Simulation summary

Compound	Space group	Functional	Volume [Å³ per atom]
CdF2·2H2O	C2221	r²SCAN+D4	9
Zr₅Cd₂B₈Bi	P3m1	r2SCAN	14